Simulation summary

Be on Ga's site next to a vacancy of N in wurtzite GaN (space group P63mc) (charge 0, atom: Be with 3 N at 1.70 Å, part of the defect) was studied in r2SCAN (remark: the vacancy's electrons may be shared out unevenly), where its Bader charge of Be (ground state) equals 1.70 e.
The point defect $\mathrm{Be_{i}}$ in hexagonal tantalum nitride (space group No. 187) was studied in r2SCAN, where its Bader charge of Be equals 1.06 e, its magnetic moment of Be equals 0 μB, its relaxation volume equals 6.0 Å³ and its shortest Be-N distance equals 1.68 Å.
Vacancy-assisted Be migration in hexagonal hafnium diboride (space group No. 191) (substituting for Hf, as a complex with a vacant Hf site) was studied in r2SCAN, where its Bader charge of Be (in the lowest state) equals 1.61 e, its magnetic moment of Be (in the lowest state) equals 0 μB, its relaxation volume (in the lowest state) equals -4.6 Å³ and its shortest Be-B distance (in the lowest state) equals 1.93 Å.
Li on Be's site next to interstitial H in wurtzite BeO (space group P63mc) (charge 0) was studied in r2SCAN, where its Bader charge of Be (mean over 5 atoms 2.8 Å from the defect's centre) equals 1.72 e and its Bader charge of O (mean over 2 atoms 3.1 Å from the defect's centre) equals -1.72 e.
Within r2SCAN, Be hopping between interstitial positions in cubic tantalum (space group No. 229) is found to have a Bader charge of Be (at the transition state) of 0.16 e, a magnetic moment of Be (at the transition state) of 0 μB, a relaxation volume (at the transition state) of 12.4 Å³ and a shortest Be-Ta distance (at the transition state) of 2.20 Å.
Be migration by the vacancy mechanism in TiTaN2 (space group I41/amd) (an ordered alloy, on N's site, paired with a vacancy of N) was studied in r2SCAN, where its Bader charge of Be (in the lowest state) equals 0.12 e, its magnetic moment of Be (in the lowest state) equals 0 μB, its relaxation volume (in the lowest state) equals 3.1 Å³, its shortest Be-Ti distance (in the lowest state) equals 2.16 Å and its shortest Be-Ta distance (in the lowest state) equals 2.20 Å.
Within r2SCAN, one extra Be atom in hexagonal titanium diboride (space group No. 191) (B-site kick-out, with the displaced B kept in the cell) is found to have a Bader charge of Be of 1.42 e, a magnetic moment of Be of 0 μB, a relaxation volume of 11.9 Å³ and a shortest Be-B distance of 1.79 Å.
Be migration by the interstitial mechanism in ZrN (space group Fm-3m) was studied in r2SCAN, where its Bader charge of Be (in the lowest state) equals 1.65 e, its magnetic moment of Be (in the lowest state) equals 0 μB, its relaxation volume (in the lowest state) equals 7.7 Å³, its shortest Be-N distance (in the lowest state) equals 1.78 Å and its shortest Be-Zr distance (in the lowest state) equals 2.27 Å.
Within r2SCAN, vacancy-assisted Be migration in cubic ScAl (space group No. 221) (substituting for Al, as a complex with a vacant Al site) is found to have a Bader charge of Be (at the transition state) of -1.09 e, a magnetic moment of Be (at the transition state) of 0 μB, a relaxation volume (at the transition state) of 2.1 Å³, a shortest Be-Sc distance (at the transition state) of 2.82 Å and a shortest Be-Al distance (at the transition state) of 3.26 Å.
Be migration by the vacancy mechanism in Ni2Si (space group Pnma) (on Ni's site, paired with a vacancy of Ni, axes b < a < c) was studied in r2SCAN, where its Bader charge of Be (at the transition state) equals 1.57 e, its magnetic moment of Be (at the transition state) equals 0 μB, its relaxation volume (at the transition state) equals -2.0 Å³, its shortest Be-Si distance (at the transition state) equals 2.26 Å and its shortest Be-Ni distance (at the transition state) equals 2.32 Å.